Computed values

formula  system  method  remark  Sb 3d binding energy minus that of antimony substituting for silicon in charge state +1 [eV]  Sb 3d BE shift due to initial-state effects, relative to the Sb-on-Si defect at q = +1 [eV]  core-hole screening contribution to the Sb 3d binding-energy shift with respect to substitutional Sb_Si with charge +1 [eV]
silicon (Si)  Se–Sb defect pair (Se_{Si}–Sb_{Si}), charge +1, atom: Sb with 3 Si at 2.55 Å, part of the defect  r2SCAN ΔSCF  such values missed their lab check, which had only other elements; one k-point can split like atoms by about 0.3 eV  -0.96  -0.97  0.01